Simulation summary

formula  space group  system  method  remark  result
W3Mn3Pt2  P-6m2  -1.5% biaxial strain in the (11-20) plane  DFT (PBEsol)  -  density of states within about 0.2 eV of the Fermi level 0.916 states/eV per atom; energy relative to the unstrained cell 9.245 meV/atom; mean in-plane stress, positive in tension -7.245 GPa
SbPbS2  P63/mmc  -  DFT (LDA)  -  density of states within about 0.2 eV of the Fermi level 0.350 states/eV per atom
Be₅Sc  P6/mmm, hexagonal  -  RPBE  -  density of states within about 0.2 eV of the Fermi level 0.260 states/eV per atom
BaCaNb₂O₆  P4/mmm, tetragonal  +0.75% [100] uniaxial strain  DFT (r2SCAN)  doubtful  density of states within about 0.2 eV of the Fermi level 0.252 states/eV per atom
HfSnSe₄  P4/mmm, tetragonal  -  DFT (PBE)  -  density of states within about 0.2 eV of the Fermi level 0.597 states/eV per atom
ZrGa2-type TiAl₂  -  -1.2% [100] uniaxial strain  r2SCAN+rVV10  -  density of states within about 0.2 eV of the Fermi level 0.394 states/eV per atom
Zr₂TiS₆  P-3m1, trigonal  -  DFT (LDA)  -  density of states within about 0.2 eV of the Fermi level 0.383 states/eV per atom
ordered CoGe₀.₅Si₀.₅  Pmma, orthorhombic  -  DFT (PBE)  -  density of states within about 0.2 eV of the Fermi level 1.171 states/eV per atom; spin polarisation near the Fermi level -68.88 %; largest spin moment on one atom 0.591 μB